## CH3CH2OH(ads) → CH3CHOH(ads) + H(ads) on acetylacetonate-covered Rh(111) (1.9 ligands/nm²), 1.57 nm² cell, acac: acetylacetonate
harmonic transition-state theory on rev-vdW-DF2 results
remark: this method missed its lab check on clean surfaces' barriers; any barrier to entering the layer is left out
common logarithm of the reaction probability per surface collision from the gas phase at 300 °C, layer blocking not included: -3.0

## reaction Ir(hfac)(CO)2* → Ir(hfac)(CO)* + CO* on Ir(111) precovered with 5.6 NH per nm², 1.61 nm² cell, hfac: hexafluoroacetylacetonate
harmonic transition-state theory on r2SCAN+rVV10//rev-vdW-DF2 results
remark: the same calculation in rev-vdW-DF2 missed its lab check on clean surfaces' barriers; the layer has a lower arrangement that the search missed; the barrier may be too high, as the path starts above the reactants' lowest state; counts from the reactant's rearranged layer; the top may be too high, as its layer is in a higher form than the reactant's; the search may have missed a lower arrangement of the layer; may be too fast, as any rise to the separated fragments isn't counted
common logarithm of the reaction probability per surface collision from the gas phase at 300 °C, layer blocking not included: 0.0

## HCOOH* → HCO* + OH* on Ru(0001) precovered with 9.8 O atoms/nm², 1.02 nm² surface supercell
harmonic transition-state theory on rev-vdW-DF2 results
remark: this method missed its lab check on clean surfaces' barriers; the barrier may be too high, as the path starts above the reactants' lowest state; the layer rearranges into a higher form than its reference, and a lower one may exist; any barrier to entering the layer is left out
common logarithm of the reaction probability per surface collision from the gas phase at 300 °C, layer blocking not included: -4.3

## surface reaction CH3CH(CH3)OH_ads → CH3CH(CH3)O_ads + H_ads on Mo(110) with 8.0 × 10¹⁴ cm⁻² of preadsorbed Cl, 1.12 nm² surface supercell
harmonic transition-state theory on rev-vdW-DF2 results
remark: this method missed its lab check on clean surfaces' barriers; any barrier to entering the layer is left out; may be too fast, as any rise to the separated fragments isn't counted
common logarithm of the reaction probability per surface collision from the gas phase at 300 °C, layer blocking not included: -5.8

## elementary reaction SiH3Cl* → SiH2Cl* + H* on Si-terminated WSi2(112) (tetragonal phase) at a preadsorbed Si coverage of 14.5 nm⁻², 1.24 nm² surface supercell
harmonic transition-state theory on rev-vdW-DF2 results
remark: this method missed its lab check on clean surfaces' barriers; the surface itself rearranges; the layer rearranges into a lower form than its reference; the search may have missed a lower arrangement of the layer
common logarithm of the reaction probability per molecule striking the surface from the gas at 300 °C: -1.4